Calculated properties

According to r²SCAN+rVV10, a (100) slab in vacuum with 3 cation layers cleaved from bulk α-PbO2-type SnO2 (space group Pbcn) (indexed on a 4.7 × 5.7 × 5.2 Å cell, bare) (remark: not checked against measurements) has a surface energy γ (mean of both faces) of 2.12 J m-2, a relative energy with respect to the bulk rutile phase (P42/mnm) of 1361.9 meV per cation, a relative energy of the corresponding bulk phase (bulk rutile, P42/mnm, taken as zero) of 41.3 meV per cation and an abs. face-to-face vacuum-level offset of 0.00 eV.

According to r2SCAN, an As dangling bond (backed by two Ga and one As) with O in place of the As near the interface of Al2O3 on As-terminated GaAs(001) (1.2 Å into the GaAs from interface 2, the lower As-terminated (001) face of GaAs against Al2O3) (remark: one site in one model; not checked against measurements) has a passivation reaction energy (negative if exothermic) exchanging atoms with O2 molecules and grey As (Fermi level at mid-gap of GaAs) of -0.90 eV.

At the HISS + one-dimensional multiphonon theory with HSE06 coupling level, an interstitial Cl atom complexed with substitutional C in c-Si (net spin 0 μB at charge +1 and 1 μB at charge 0) (remark: from an extrapolated curve; near or past the s-wave limit, so it only shows fast capture; such values missed their lab check badly, and real capture can be far faster) shows a direct multiphonon electron capture cross-section at 300 K, charge state +1 of 9.7e-13 cm².

According to ωB97X-D3(BJ), the transition state of the gas-phase reaction CoCp(CO)2 + Si(OCH3)(OSiH3)3 → Co(CH3O)(CO)2 + Si(OSiH3)3(cyclo[CHCHCHCHCH]) (singlet path, step 2 of 2; second reactant: a molecular model of a methoxy group; surface modeled: silica) has a distance between the Si and C atoms that become bonded in the reaction of 1.90 angstrom and a Si-C MBO (bond formed on reaction) of 0.86.

At the transition-state theory on PBE0-D3(BJ) level, the gas-phase reaction In(NMe2)3 → InH(NMe2)2 + MeN=CH2 (remark: not checked against measurements) shows a log10 k_uni (s⁻¹) in the high-pressure limit at 300 °C of -1.0 and a log10 k_uni (s⁻¹) in the high-pressure limit at 400 °C of 1.2.

At the rev-vdW-DF2 level, the elementary step Ti(CH3)Cl3* → Ti(CH2)Cl3* + H* on the Al-terminated (110) surface of Al3Ti at a preadsorbed Al coverage of 17.1 nm⁻² (1.4 nm² cell) (remark: this method missed its lab check on clean surfaces' barriers; DFT didn't follow the whole path) shows a transition-state energy referenced to the vapor-phase reactant of -0.17 eV.

At the B3LYP-D4/C-PCM level, the aqueous oxidation of the Si-Sb bond of SiH2(OH)-SbH2 (a cluster model of antimony-doped silicon) by peracetic acid (3 further explicit waters, etchant at 1 mol/L, multistep oxidation) (remark: this method missed its lab check) shows a ΔG at 25 °C from the lower to the upper of the two points defining the ωB97M-V barrier of 73.6 kJ/mol.

According to ωB97M-V/SMD//B3LYP-D4, the intermediate in the aqueous cleavage of the Ti-N bond of Ti(OOH)(OH)2-NHTi(OH)3 (a cluster model of titanium nitride in peroxide) by F⁻ (3 further explicit waters, etchant at 1 mol/L, a path on which the metal first binds the new group; at this point: with the bond whole and a new group other than water on the metal) has a Ti–N(leaving group) Wiberg bond index of 0.53.

At the LDA level, perovskite BaZrO3 with 1 Ga for Zr and 1 F for O in 8 formula units (lowest arrangement found, stress-free, space group P1, pseudocubic axes a ≤ b ≤ c) (remark: not checked against measurements; functionals disagree on whether it's polar; its symmetry isn't settled; includes local shifts around the defects) shows an average polar displacement of Zr along a of 0.001 angstrom, a mean Zr polar displacement along the b axis of 0.000 angstrom and an average polar shift of Zr in the c direction of 0.026 angstrom.

At the PBEsol level, the band of the symmetric C-H stretch of CH3 bonded to Si (one mode per cell) at the reacting site after the step SiMe3(NMe2) → SiMe3* + NMe2* on pristine β-Si3N4(0001) (1.5 nm² cell) (remark: not checked against measurements; the product may have lower forms; rough, from few k-points) shows an in-plane IR intensity per cell (x + y) of 0.4 km/mol.

According to r2SCAN, an O atom (bonded to 2 In and 1 Ga; 2.79 Å from the defect) at an O vacancy holding one H (charge +1; as H on metal; the missing O was bonded to 4 In; nearest metals In at 2.1 Å, In at 2.1 Å, In at 2.4 Å, In at 2.5 Å and Ga at 3.4 Å) in amorphous In-Ga oxide (In:Ga = 2:1) (remark: such values missed their lab check; a learned potential made the glass) has an electric quadrupole coupling constant C_Q of the O-17 nucleus of 4.91 MHz and an EFG tensor asymmetry of 0.46.

At the r²SCAN+rVV10 level, Ca-Hf co-doped wurtzite GaN with 8.33% Ca and 8.33% Hf on the cation sites ((0001) film at -2% biaxial strain, one quasi-random Ga40Ca4Hf4N48 cell, uniform polarization reversal through the layered hexagonal structure) shows an average anion displacement during polarization switching, measured against the cations of 1.328 angstrom and an effective charge of an anion over its travel of -2.92 e.

According to HSE06-D3(BJ)//r²SCAN+rVV10, the reaction O-H* + TiCp2Cl2 → O-Ti(C5H5)2Cl* + HCl (first ligand exchange) on hydroxylated anatase TiO2(001) with 4.7 terminal OH/nm² (1.28 nm² cell) (remark: r2SCAN+rVV10 missed its lab check on barriers; a lower path may exist) has an energy barrier measured from the adsorbed state of 1.26 eV, a ΔE_TS with reactants at infinite separation as reference of 0.15 eV and a reverse barrier height with respect to an intermediate of 1.48 eV.

At the HSE06 on r²SCAN+rVV10 geometries level, Pca2₁ HfO2 with 6.25% Sr on cation sites, compensated by vacancies on 3.12% of O sites ((001) film at 0% biaxial strain, one quasi-random Hf30Sr2O62 cell, uniform polarization reversal with the polar and spacer layers swapping roles) (remark: not checked against measurements) shows a ΔE_sw (switching barrier) of 67.5 meV per formula unit.

According to r²SCAN+rVV10//rev-vdW-DF2, the Hf(NH2)I* fragmentation step giving HfI* + NH2* on a HfN(100) slab with an Hf/N mixed termination (remark: the same calculation in rev-vdW-DF2 missed its lab check) has a transition-state energy relative to the adsorbed reactant of 1.64 eV.

At the HSE06 ΔSCF on r²SCAN geometries level, a missing N atom complexed with a C atom occupying a B lattice site in hexagonal BN (at the measured lattice, charge -2, atom: B with 2 N at 1.47 to 1.57 Å and 1 C at 1.55 Å, 1.5 Å from the defect) (remark: such values missed their lab check, which had only other elements) shows a binding-energy shift of the B 1s photoemission peak from its position in the defect-free material of -2.46 eV.

According to PBE0-D3(BJ)//ωB97X-D3(BJ), the reactant complex of the gas-phase oxidative addition Ru(acac)2(CO) + N2H4 → Ru(acac)2(NH2)2(CO) (singlet; acac: acetylacetonate) (remark: not checked against measurements) has a ΔH_298 with respect to the isolated reactants of -132.5 kJ/mol.

According to harmonic transition-state theory on rev-vdW-DF2, the reaction Ru(acac)2(CO)2* + O* → Ru(acac)2(CO)* + CO2* on Ru(10-15) precovered with 5.9 O per nm² (1.69 nm² cell, acac: acetylacetonate) (remark: this method missed its lab check on clean surfaces' barriers; the layer rearranges into a higher form than its reference, and a lower one may exist; the search may have missed a lower arrangement of the layer; the barrier may be too low, as DFT didn't follow the whole path; DFT didn't follow the whole path; may be too fast, as any rise to the separated fragments isn't counted) has a log10 of the forward rate constant in site⁻¹ s⁻¹ at 200 °C and unit coverages of -5.8, a log10 of the forward rate constant in site⁻¹ s⁻¹ at 300 °C and unit coverages of -2.4 and a log10 of the forward rate constant in site⁻¹ s⁻¹ at 400 °C and unit coverages of 0.0.

According to DD-PBE0 on HSE06 geometries, a Sr atom occupying a Zr lattice site complexed with a Nb atom occupying a Zr lattice site in monoclinic ZrO2 (charge -2, spin 1/2, about C1 symmetry, nucleus: O with 1 Nb at 2.04 Å and 2 Zr at 2.08 to 2.14 Å, 2.04 Å from the atom with the most spin) has an isotropic hyperfine parameter a for ¹⁷O of 3.18 MHz, a ¹⁷O anisotropic HFCC A_aniso (A∥ = A_iso + 2A_aniso) of -3.57 MHz, an eQV_zz/h at the ¹⁷O nucleus of -1.65 MHz and a ∫(ρ↑ − ρ↓) dV over the atom's Voronoi cell of 0.033 electrons.

At the rev-vdW-DF2//r²SCAN+rVV10 level, the reaction O-WF5* + BH3 → O-WHF4* + BH2F (ligand swap with a co-reactant; following O-H* + WF6 → O-WF5* + HF; the grafted W is bonded to one O of the surface) on α-cristobalite SiO2(101) with 4.9 single silanols per nm² (1.63 nm² cell) (remark: not checked against measurements) shows an adsorption energy before reaction, E(adsorbed) − E(separated) of -0.87 eV, a net reaction energy including product desorption, from separated reactants to separated products of 0.22 eV, an E_rxn at the most stable site found (separated products vs. separated reactants) of 0.16 eV, a reaction energy from separated reactants to adsorbed products, before desorption of -0.29 eV and a desorption energy of the gaseous product of 0.51 eV.

At the PBE0-D3(BJ)//ωB97X-D3(BJ) level, the reaction TiCl4(thf)(g) + e⁻ → TiCl3(thf)(g) + Cl⁻(g) (thf: tetrahydrofuran) (remark: not checked against measurements) shows a thermochemical threshold at 0 K of -0.47 eV.

At the r²SCAN+rVV10//rev-vdW-DF2 level, F transfer to the surface (RuF4* → RuF3* + F*) on the Al-terminated RuAl(100) slab with a preadsorbed C layer of 7.4 atoms nm⁻² (surface cell area 1.07 nm²) (remark: the same calculation in rev-vdW-DF2 missed its lab check on clean surfaces' barriers; the surface itself rearranges; the layer rearranges into a lower form than its reference; the layer has a lower arrangement that the search missed; counts from the reactant's rearranged layer; the search may have missed a lower arrangement of the layer; further bonds break past the saddle) shows a transition-state energy relative to the adsorbed reactant of 0.44 eV.

According to HSE06 ΔSCF on r²SCAN+rVV10 geometries, a surface O atom (bonded to 3 La, and to C of the adsorbate; 0.3 Å below the adsorbate-free surface's top heavy atom) beside intact adsorbed acetylacetone (enol) on hydroxylated hexagonal La2O3(0001), with 10.0 OH per nm² (coverage 0.83 per nm²) (remark: its lab check passed, but had no case like this; one of several forms of this termination; the surface is metastable, as it has a lower form; at best metastable, as a reacted form is lower; a bond of the surface opens; a little less sure, as it converged slowly) has an O 1s binding energy (referenced to the vacuum level of the adsorbate-free surface, calibrated to one measured line) of 533.91 eV.

At the r²SCAN ΔSCF on HSE06 geometries level, an O atom (bonded to 2 Si at 1.65 to 1.66 Å with an angle of 144°; 6.9 Å from the defect's centre; 0.1 Å into the Si from the Si/SiO2 interface at the channel's upper face) at interstitial H (charge -1; 2.7 Å into the amorphous SiO2 from the SiO2/ZrO2 interface nearest the channel's upper face) in a stack of film of ZrO2 on SiO2-covered Si(001) (remark: atoms' shifts narrowly missed their lab check; one small model of the interface; includes this model's interface dipole) shows an O 1s XPS chemical shift from the mean line inside the amorphous SiO2 on the top face of the channel in the defect-free stack of -1.03 eV.

At the r²SCAN-D4//ωB97X-D3(BJ) level, the gas-phase reactant complex of MoO2F2 + (CH3)2NNH2 -> MoO2(CH3N(CH3)NH)F + HF (protolysis) (singlet) (remark: not checked against measurements) shows a ΔH_298 with respect to the isolated reactants of -104.9 kJ/mol.

At the LAK on r²SCAN geometries level, an In atom (bonded to 6 O; 3.95 Å from the defect) at an O vacancy with one H 3.3 Å away (charge -1; as H on metal; the missing O was bonded to 3 In; the metals nearest to the vacant site are In at 1.4 Å, In at 1.9 Å, In at 2.3 Å, In at 3.1 Å and In at 3.8 Å) in amorphous-phase In2O3 (remark: such values missed their lab check, which had only other elements; a learned potential made the glass; metals trap two of the electrons, and in HSE06 such forms are almost never as stable as charge +1) shows a ¹¹⁵In NQCC (C_Q) of 22 MHz.

According to binary-encounter-Bethe (BEB) theory on G0W0 levels//ωB97X-D3(BJ), gaseous TeH(SH) (name: hydrido(sulfanyl)tellurium) (remark: this method missed its lab check) has a maximum total ionisation cross section by electron impact of 10.5 Å².

According to ωB97M-V//ωB97X-D3(BJ), gaseous W(CH3CH2O)Br4 has a ground-state spin multiplicity (2S+1) of 2.

According to HSE06, a missing Y atom complexed with a Zr atom occupying an Y lattice site in cubic Y2O3 (charge -1, spin 1/2, on the Y site with 6 O at a mean 2.28 Å and the Y site with 6 O at a mean 2.28 Å, about C1 symmetry, nucleus: Y with 6 O at 2.11 to 2.40 Å, 2.4 Å from the atom with the most spin) (remark: this charge is never the stable one) has a ∫(ρ↑ − ρ↓) dV over the atom's Voronoi cell of -0.005 electrons, a PAW-sphere s spin population of the atom of -0.001 electrons, a site-projected net spin of p character (PAW sphere) of -0.002 electrons, an atomic d spin population ρ_d (PAW sphere) of -0.006 electrons and a f-orbital spin population in the atom's PAW sphere of 0.001 electrons.

At the HSE06 level, an O vacancy with one H 2.7 Å away (charge 0; as H on metal; the missing O was bonded to 2 In and 1 Zn; the metals nearest to the vacant site are In at 1.7 Å, Zn at 2.1 Å, In at 2.2 Å, In at 3.1 Å and Zn at 3.7 Å) in amorphous oxide of In and Zn in the atomic ratio 1:1 (remark: not checked against measurements; a learned potential made the glass) shows an excess energy over the mean of the next higher and next lower charge states (positive means never the ground state) of 1.16 eV.

At the B2GP-PLYP-D3(BJ)//ωB97X-D3(BJ) level, the gas-phase dissociative electron attachment e⁻ + Co(vtms)(CO)(NO) → Co(CO)(NO)⁻ + SiMe3(vinyl) (vtms: vinyltrimethylsilane) (remark: not checked against measurements) shows a thermochemical threshold at 0 K of 0.17 eV.

At the transition-state theory on rev-vdW-DF2//r²SCAN+rVV10 level, the reaction ZnEt2 → ZnEt* + Et* (dissociative adsorption) on bare Cu2O(111) (1.24 nm² cell) (remark: r2SCAN+rVV10 missed its lab check on barriers; the reference surface relaxed to a lower form) shows a log10(k_f/s⁻¹) at 100 °C starting from the adsorbed pre-reaction complex of 7.5, a log10(k_f/s⁻¹) at 200 °C starting from the adsorbed pre-reaction complex of 8.8, a log10(k_f/s⁻¹) at 300 °C starting from the adsorbed pre-reaction complex of 9.7 and a log10(k_f/s⁻¹) at 400 °C starting from the adsorbed pre-reaction complex of 10.3.